{"compound": "SrAgBi", "space_group": "No. 216", "system": "(110) surface plane, thickness t = 5.0 Å", "method": "r2SCAN meta-GGA", "ionization energy [eV]": 3.4}